Formula & Space group & System & Functional & Remark & Result \\
\hline
ordered Mg0.8Zn0.2O & I4/m & (100) in-plane biaxial strain of +1% & DD-PBE0 & - & calculated electronic band gap 6.2 eV \\
ordered In0.75Ga0.25N & P-43m & - & HISS & without LO-TO splitting & top zone-centre optical mode 657 cm⁻¹ \\